First-principles data

rearranged form of bare monoclinic HfO2(001), then modified (O replaced by 2 F: 2.8 per nm²), recoil ejection of HfF3 from the surface, kick along the outward normal to the group HfF3 as a whole with ligands that it shared with its neighbours, which has 4 Hf-O and 3 F-Hf bonds to the surface and whose Hf lies 1.60 Å below the highest atom, 1.06 nm² cell at 0 K, one trajectory after a recoil of 30.52 eV by r2SCAN molecular dynamics -> restoring force on HfF3 at 227.13 fs 1.55 eV/Å, restoring force on HfF3 at 260.18 fs 0.20 eV/Å